DFT results

Task: estimate the r²SCAN+rVV10 result for the reaction O-H* + O-Mg(EtCp)* → (O)2Mg* + EtCpH (later ligand exchange; following O-H* + Mg(EtCp)2 → O-Mg(EtCp)* + EtCpH; the grafted Mg is bonded to one O and two OH of the surface) on hydroxylated MgO(111), with 13.1 bridging OH per nm² (0.91 nm² cell) (remark: this method missed its lab check on barriers; no saddle was found).
Answer: activation barrier 2.81 eV

Q: What does ωB97M-V/SMD//B3LYP-D4 give for aqueous Ga-O scission with the HF/H3O⁺ pair as the etchant (Ga(OH)F(H2O)-OGa(OH)2(H2O) cluster for Ga2O3) (via initial addition of the incoming ligand to the metal, 1 M etchant as a preformed complex, 3 added explicit waters) (remark: this method missed its lab check; includes the metal's uptake of water; the metal may hold too few waters; forms with a further bridge, which can be much lower, were left out)?
A: The electronic energy of the reactant complex relative to the separated reactants is -151.8 kJ/mol, the electronic energy of the first transition state relative to the separated reactants (Ga-F forms) is -131.9 kJ/mol, the electronic energy of the first intermediate relative to the separated reactants (with the bond whole and a new group other than water on the metal) is -177.1 kJ/mol, the electronic energy of the second transition state relative to the separated reactants (H transfer) is -126.7 kJ/mol, the electronic energy of the second intermediate relative to the separated reactants (with the bond whole and a new group other than water on the metal) is -140.7 kJ/mol and the electronic energy of the third transition state relative to the separated reactants (Ga-O breaks) is -129.1 kJ/mol.

Task: estimate the r²SCAN result for a Pd_In center in ordered In0.5Al0.5P (space group P-4m2).
Answer: distance from the Pd atom to its nearest neighbour, P (charge +1) 2.37 Å, displacement of the Pd atom from the lattice site (charge +1) 0.02 Å, distance from the Pd atom to its nearest neighbour, P (charge 0) 2.36 Å, displacement of the Pd atom from the lattice site (charge 0) 0.05 Å, distance from the Pd atom to its nearest neighbour, P (charge -2) 2.36 Å and displacement of the Pd atom from the lattice site (charge -2) 0.05 Å

Task: estimate the r²SCAN result for the (O_i + Ge_Zr) complex in m-zirconia (charge +2, at a 3-fold site of O, C1 symmetry, local vibrational mode: the highest of 2, mainly a stretch of O-O).
Answer: share of the mode's kinetic energy (on an O 1.47 Å from the defect's O) 0.52 and share of the mode's kinetic energy (on the defect's O with the shorter distance to its nearest O) 0.47

Q: What does LAK on r²SCAN geometries give for cubic ZnS (F-43m) with Al/(Al+Zn) = 3.12% (8.0×10²⁰ cm⁻³) (non-SOC calculation, ordered array of neutral impurities, host at its undoped r2SCAN lattice constants) (remark: not checked against measurements)?
A: The Fermi level above the conduction band edge (undoped host with as many electrons in rigid bands) is 0.923 eV and the density of states at the Fermi level (undoped host with as many electrons in rigid bands) is 3.3e+21 per eV per cm³.

Task: estimate the rev-vdW-DF2 result for the reaction Ru(CH3CH(CH2)CH3)Cl(CO)3* → Ru(CH3C(CH2)CH3)Cl(CO)3* + H* on Al/Ru-terminated RuAl(110) (remark: this method missed its lab check; a ligand is bound by another atom than usual).
Answer: activation barrier from the adsorbed reactant 1.17 eV

Q: What does r²SCAN give for an O atom (bonded to 1 In, 1 Ga and 1 Zn; 3.30 Å from the defect) at an O vacancy (charge +2; the missing O was bonded to 4 Zn; nearest metals Zn at 2.1 Å, Zn at 2.6 Å, Zn at 2.8 Å, Zn at 2.9 Å and Ga at 3.5 Å) in a-In–Ga–Zn–O with cation ratio In:Ga:Zn = 1:3:6 (remark: not checked against measurements; a learned potential made the glass; without the cell's charged background, about 0.2 eV higher per unit of positive charge; with the core hole its sign may differ)?
A: The initial-state O 1s binding-energy shift (relative to its element's mean in the defect-free film) is 0.30 eV and the initial-state O 1s binding-energy shift (relative to the same atom without the defect) is 0.26 eV.

Task: estimate the HSE result for vacancy-mediated Bi diffusion on the C sublattice in cubic diamond (carbon) (path: the lowest for long-range travel, charge -1) (remark: depends on the cell's size; the same calculation in r2SCAN missed its lab check).
Answer: migration volume (positive if pressure raises the barrier) 5.8 Å³, slope of the migration barrier with tensile biaxial strain in the (001) plane (minimum over orientations) -520 meV/%, slope of the migration barrier with tensile biaxial strain in the (001) plane (maximum over orientations) 138 meV/%, slope of the migration barrier with tensile strain under uniaxial stress along [110] (minimum over orientations) -257 meV/% and slope of the migration barrier with tensile strain under uniaxial stress along [110] (maximum over orientations) 385 meV/%